trigonal Ta3NbW8 (P3m1, no. 156) by mBEEF -> density of states within about 0.4 eV of the Fermi level 0.481 states/eV per atom
rhombohedral Ca3NiMnO6 (R-3c, no. 167) by DFT (PBEsol) (remark: not the ground state) -> onset of strong absorption (10 per μm) 2.287 eV, reflectance at 589 nm 22.30 %, refractive index at 589 nm 2.777, extinction coefficient at 589 nm 0.177, refractive index at 193 nm 1.932, extinction coefficient at 193 nm 1.084
hexagonal Nb2WAlC2 (P6_3mc, no. 186) by HSE06 hybrid DFT -> density of states within about 0.4 eV of the Fermi level 0.323 states/eV per atom
trigonal TiPd7Cu4 (P-3m1, no. 164) by HSE06 hybrid DFT -> calculated band gap 0.00 eV
W (Pm-3n), Hf substituting for W (12-fold site), 1 in 32 by vdW-DF-cx -> density of states within about 0.4 eV of the Fermi level 0.480 states/eV per atom
Ag5Cu4 (P31m), Cd substituting for Ag (next to 8 Ag and 4 Cu), 6.67% Cd by HSE06 hybrid DFT (remark: doubtful) -> density of states within about 0.4 eV of the Fermi level 0.282 states/eV per atom
tetragonal Pd2Ni(100) surface (I4/mmm, no. 139), 6.8 Å thick layer by DFT (PBEsol) -> density of states within about 0.2 eV of the Fermi level 1.701 states/eV per atom, spin polarisation near the Fermi level -69.12 %, largest spin moment on one atom 0.978 μB
rhombohedral NaHgF3 (R3c, no. 161), neutral V_Na center, 40 atoms/cell by r2SCAN+D4 -> calculated gap between filled and empty levels 0.000 eV
orthorhombic Ga3AlP2As2 (Fmm2, no. 42) by GFN1-xTB (tight binding) -> volume 22.7 Å³ per atom
orthorhombic TiW2NbO8(010) surface (Cmm2, no. 35), 10.3 Å thick layer by r2SCAN meta-GGA -> density of states within about 0.2 eV of the Fermi level 0.408 states/eV per atom
tetragonal YInAl2N4 (I-4, no. 82) by sX-LDA -> calculated widest gap near the Fermi level 2.585 eV, calculated gap between filled and empty levels 2.585 eV
orthorhombic Sc4In2AlN7 (Imm2, no. 44), neutral Al_In center (site 1 of 2), 28 atoms/cell by HSE06 hybrid DFT -> calculated widest gap near the Fermi level 2.367 eV, calculated gap between filled and empty levels 2.367 eV